Crystal	System	Functional	Iridium 6s content of the orbital containing the added electron in the relaxed negative ion [%]	Added-electron orbital character not attributable to occupied free-atom shells (geometry-optimized anion) [%]	RMS orbital radius of the additional electron in the relaxed negative ion [Å]
gaseous IrCp	name: (cyclopentadienyl)iridium	ωB97M-V//ωB97X-D3(BJ)	77	16	2.1